{"compound": "ordered K0.5Na0.5AlTeSe", "space_group": "C2/c", "system": "(11-1) surface, against: water", "method": "r2SCAN+rVV10", "remark": "about 0.6 eV more on a face of like energy; a learned potential puts a cut that couldn't be used 0.15 J/m² lower", "semilocal ionisation energy [eV]": 4.79, "semilocal electron affinity [eV]": 2.27}
{"compound": "PaZrC2", "space_group": "R-3m", "method": "r2SCAN meta-GGA", "density [g/cm³]": 9.67, "energy above competing phases [meV/atom]": 22, "cohesive energy [eV/atom]": 7.59, "states at Fermi level [per eV per atom]": 0.45}
{"compound": "Bi3CuO6", "space_group": "P2/m", "method": "r2SCAN+U", "volume [Å³/atom]": 14.6}
{"compound": "ZrI2", "space_group": "P6_3/mmc", "method": "r2SCAN+rVV10", "density [g/cm³]": 6.20, "cohesive energy [eV/atom]": 3.99}